Simulation summary

amorphous InGaZnO4 of low density (5.24 g/cm³), O atom (neighbours Ga at 1.83 Å (which has 5 O), Zn at 1.92 Å (4 O), In at 2.08 Å (3 O); 4.94 Å from the defect) at an O vacancy holding one H (charge 0; as H on metal; the missing O was bonded to 2 Ga and 1 Zn; nearest metals Zn at 1.8 Å, Ga at 2.0 Å, Ga at 2.8 Å, Ga at 3.7 Å and Ga at 4.0 Å) | LAK on r²SCAN geometries (remark: a learned potential made the glass; this form is never the stable one in HSE06) | spin-up minus spin-down s-electron count in the atomic PAW sphere: 0.008 electrons | n$_{p}$↑ − n$_{p}$↓ within the atomic PAW sphere: 0.067 electrons